Simulation summary

A 2D sheet of indium(III) chloride was studied in r²SCAN, where its electron affinity equals 3.96 eV. Within r²SCAN, Ru4GeSi3 (space group R3) (-4.5% biaxial strain in the (0001) plane, other dimensions held) is found to have a mean distance to the nearest neighbour of 2.351 Å, a shortest distance from Ge to its first shell of neighbours of 2.440 Å and a longest distance from Ge to its first shell of neighbours of 2.882 Å. Within HSE, a 2D sheet of Hf₂SSe₃ is found to have a calculated band gap of 1.14 eV. Within GGA-PBEsol, GaAlPAs (space group R3m) (+1% biaxial strain in the (11-20) plane, other dimensions held) is found to have an energy relative to the unstrained cell of 2.389 meV/atom and a mean in-plane stress, positive in tension of 1.839 GPa.